Calculated properties

When the gas-phase dissociation Nb(NtBu)Br3 → Nb(NtBu)Br2 + Br is calculated with ωB97M-V//ωB97X-D3(BJ) (remark: not checked against measurements), the bond dissociation energy at 0 K is 3.76 eV.